At the rev-vdW-DF2//r²SCAN+rVV10 level, the reaction Ga(HCOO)2* + HCOOH(g) → Ga(HCOO)3* + H* (on O) at a top Ga atom (originally bonded to 3 O) on pristine β-Ga2O3(010) (simulation cell with a 1.37 nm² cross-section parallel to the surface) (remark: not checked against measurements; a state may be metastable; the surface is metastable, as it has a lower form) shows a reaction energy of the ligand uptake step of -1.83 eV.
According to RPBE//r²SCAN+rVV10, the reaction In(dmae)2* + Hdmae(g) → In(dmae)3* + H* (on O) (dmae = 2-dimethylaminoethoxide) at a top In atom (originally bonded to 5 O) on bare bixbyite In2O3(111) (1.78 nm² cell) (remark: not checked against measurements; a state may be metastable; crowded by its periodic images; the last uptake includes an O atom's return to its site) has a reaction energy of the ligand uptake step of 1.11 eV.
According to r²SCAN+rVV10, the reaction Zr(HCOO)* + F* + HCOOH(g) → Zr(HCOO)2* + HF(g) at a top Zr atom (originally bonded to 6 F) on β-ZrF4(100) (1.54 nm² cell) (remark: not checked against measurements) has a reaction energy of the ligand uptake step of -0.09 eV.
At the rev-vdW-DF2//r²SCAN+rVV10 level, the reaction Al(NH2)* + F* + NH3(g) → Al(NH2)2* + HF(g) at a top Al atom (originally bonded to 5 F) on α-AlF3(01-12) at the pentacoordinated surface site (simulation cell with a 1.92 nm² cross-section parallel to the surface) (remark: not checked against measurements) shows a reaction energy of the ligand uptake step of 0.91 eV.
According to r²SCAN+rVV10, the reaction Zr(tfac)* + Htfac(g) → Zr(tfac)2* + H* (on O) (tfac = trifluoroacetylacetonate) at a top Zr atom (originally bonded to 6 O) on ZrO2(-111) (monoclinic phase, bare surface) (simulation cell with a 1.33 nm² cross-section parallel to the surface) (remark: not checked against measurements; a state may be metastable; crowded by its periodic images) has a reaction energy of the ligand uptake step of -2.10 eV.
According to RPBE//r²SCAN+rVV10, the reaction Hf(OCH3)* + F* + Si(CH3)3(OCH3)(g) → Hf(OCH3)2* + SiF(CH3)3(g) at a top Hf atom (originally bonded to 5 F and 1 O) on amorphous HfO2 with 6.7 F per nm² (1.19 nm² cell) (remark: not checked against measurements; one patch of a glass that a learned potential made; the surface is metastable, as it has a lower form) has a reaction energy of the ligand uptake step of -0.22 eV.
At the r²SCAN+rVV10 level, the reaction La* + F* + HCl(g) → LaCl* + HF(g) at a top La atom (originally bonded to 9 F) on LaF3 surface with (0001) orientation (simulation cell with a 1.33 nm² cross-section parallel to the surface) (remark: not checked against measurements) shows a reaction energy of the ligand uptake step of -0.15 eV.
According to ωB97M-V//r²SCAN+rVV10, the reaction Zr(hfac)2* + F* + Hhfac(g) → Zr(hfac)3* + HF(g) at a top Zr atom (originally bonded to 6 F) on β-ZrF4 (-111) surface (simulation cell with a 1.80 nm² cross-section parallel to the surface) (remark: not checked against measurements; a state may be metastable) has a reaction energy of the ligand uptake step of -0.14 eV.
At the rev-vdW-DF2//r²SCAN+rVV10 level, the reaction Ni* + Cl* + CH4(g) → Ni(CH3)* + HCl(g) at the added Ni atom (originally bonded to 4 Cl) on NiCl2(10-14) with one added NiCl2 unit (simulation cell with a 1.44 nm² cross-section parallel to the surface) (remark: not checked against measurements; another spin state is close in energy) shows a reaction energy of the ligand uptake step of 0.90 eV.
According to RPBE//r²SCAN+rVV10, the reaction Sc* + NH3(g) → Sc(NH3)* at a top Sc atom (originally bonded to 5 F) on fivefold site on the (100) surface of ScF3 (simulation cell with a 1.62 nm² cross-section parallel to the surface) (remark: not checked against measurements) has a reaction energy of the ligand uptake step of -1.20 eV.
At the HSE06-D3(BJ)//r²SCAN+rVV10 level, the reaction Al(OCH3)* + CH3OH(g) → Al(OCH3)2* + H* (on O) at a top Al atom (originally bonded to 3 O) on adsorbate-free α-Al2O3(0001) (simulation cell with a 1.37 nm² cross-section parallel to the surface) (remark: not checked against measurements) shows a reaction energy of the ligand uptake step of -2.40 eV.
According to HSE06-D3(BJ)//r²SCAN+rVV10, the reaction Zn* + F* + Sn(acac)2(g) → Zn(acac)* + SnF(acac)(g) at a top Zn atom (originally bonded to 4 F and 1 O) on fluorinated hexagonal wurtzite (P6_3mc) ZnO(10-10) with 11.9 F/nm² (simulation cell with a 1.34 nm² cross-section parallel to the surface) (remark: not checked against measurements; the surface is metastable, as it has a lower form) has a reaction energy of the ligand uptake step of -0.85 eV.
According to r²SCAN+rVV10, the reaction SnCl* + F* + HCl(g) → SnCl2* + HF(g) at a top Sn atom (originally bonded to 6 F) on SnF4(001) (1.65 nm² cell) (remark: not checked against measurements; a state may be metastable) has a reaction energy of the ligand uptake step of 0.50 eV.
At the rev-vdW-DF2//r²SCAN+rVV10 level, the reaction Li* + F* + HCOOH(g) → Li(HCOO)* + HF(g) at a top Li atom (originally bonded to 5 F) on LiF surface with (100) orientation (simulation cell with a 1.18 nm² cross-section parallel to the surface) (remark: not checked against measurements) shows a reaction energy of the ligand uptake step of 0.63 eV.
At the r²SCAN+rVV10 level, the reaction HfI3* + F* + HI(g) → HfI4* + HF(g) at a top Hf atom (originally bonded to 6 F) on HfF4 in the amorphous phase (simulation cell with a 1.39 nm² cross-section parallel to the surface) (remark: not checked against measurements; a state may be metastable; one site of one small amorphous model) shows a reaction energy of the ligand uptake step of 1.16 eV.
At the HSE06-D3(BJ)//r²SCAN+rVV10 level, the reaction Co* + NMe3(g) → Co(NMe3)* at a top Co atom (originally bonded to 5 Cl) on CoCl2 surface with (10-14) orientation (simulation cell with a 1.49 nm² cross-section parallel to the surface) (remark: not checked against measurements) shows a reaction energy of the ligand uptake step of -1.10 eV.